{"compound": "Lu2Al2GaN5", "space_group": "R-3m", "method": "HSE06 hybrid DFT", "minimum optical phonon frequency ω_min at the Γ point (imaginary modes negative) [cm⁻¹]": 62.19}
{"compound": "orthorhombic Zn₃S₂Te", "space_group": "Imm2", "method": "PET-OMAD-S (machine-learned potential)", "Voigt–Reuss–Hill shear modulus [GPa]": 30.04, "Young's modulus (Voigt–Reuss–Hill average) [GPa]": 77.98, "Voigt-Reuss-Hill Poisson ratio ν_VRH": 0.298, "polycrystalline P-wave velocity [km/s]": 4.605, "polycrystalline shear wave velocity [km/s]": 2.471, "Debye temperature from elastic constants [K]": 294.0}